Computed values

r2SCAN on r2SCAN+rVV10 geometries run on clean amorphous HfO2, surface Hf atom (bonded to 5 O, and to O of the adsorbate; 2.0 Å below the adsorbate-free surface's top heavy atom) beside intact adsorbed EtOH, coverage 0.84 per nm² (remark: one small patch, and a learned potential made the glass; at best metastable, as a reacted form is lower) finished: Bader charge on Hf in the ground state = 2.61 e, final-state Bader charge of Hf, including the core-hole charge = 2.75 e